Simulation summary

| formula | symmetry | case | method | ionization energy [eV] |
|---|---|---|---|---|
| CdTl2GeS4(001) surface | No. 121 | slab thickness = 6.5 Å | HSE06 | 6.1 |